An As$_{Al}$ center in aluminum nitride (AlN) (charge -1, spin 1/2, about Cs symmetry, nucleus: Al with 4 N at 1.82 to 1.91 Å, 3.43 Å from the atom with the most spin) was studied in HSE (remark: this charge is never the stable one), where its ²⁷Al quadrupolar coupling constant equals -4.54 MHz, its η equals 0.28, its N↑ − N↓ in the atom's Voronoi cell equals 0.007 electrons, its integrated s spin density inside the atomic PAW sphere equals -0.001 electrons, its p-projected spin magnetization within the atom's PAW sphere equals 0.001 electrons and its d-orbital spin population in the atom's PAW sphere equals 0.002 electrons.
Within r2SCAN on HSE06 geometries, N on O's site in α-Al2O3 (space group R-3c) (charge +2, spin 1/2, about C1 symmetry, nucleus: Al with 5 O at 1.75 to 2.08 Å and 1 N at 2.06 Å, 2.06 Å from the atom with the most spin) is found to have a ²⁷Al quadrupolar coupling constant of 5.53 MHz and a N↑ − N↓ in the atom's Voronoi cell of 0.006 electrons.
Within DD-PBE0 on HSE06 geometries, the Al$_{Si}$–H$_{i}$ center in β-silicon nitride (space group P6$_3$/m, #176) (charge -1, spin 1/2, about Cs symmetry, nucleus: Al with 4 N at 1.83 to 1.84 Å, part of the defect, 2.59 Å from the atom with the most spin) (remark: this charge is never the stable one) is found to have a ²⁷Al quadrupolar coupling constant of 2.68 MHz and a N↑ − N↓ in the atom's Voronoi cell of -0.002 electrons.
Within HSE, the Al$_{Si}$–N$_{O}$ center in alpha-quartz silica (space group P3$_2$21, #154) (charge +1, spin 1/2, about C1 symmetry, nucleus: Al with 3 O at 1.66 to 1.95 Å and 1 N at 1.92 Å, part of the defect, 1.92 Å from the atom with the most spin) is found to have a ²⁷Al quadrupolar coupling constant of -18.0 MHz, a η of 0.59, a N↑ − N↓ in the atom's Voronoi cell of -0.001 electrons, an integrated s spin density inside the atomic PAW sphere of -0.003 electrons, a p-projected spin magnetization within the atom's PAW sphere of -0.003 electrons and a d-orbital spin population in the atom's PAW sphere of 0.001 electrons.
Within PBEsol on HSE06 geometries, Al on Ga's site next to a vacancy of Ga in wurtzite GaN (space group P63mc) (charge -1, spin 1, about C1 symmetry, nucleus: Al with 4 N at 1.80 to 1.92 Å, part of the defect, 3.87 Å from the atom with the most spin) is found to have a ²⁷Al quadrupolar coupling constant of -7.84 MHz and a N↑ − N↓ in the atom's Voronoi cell of 0.000 electrons.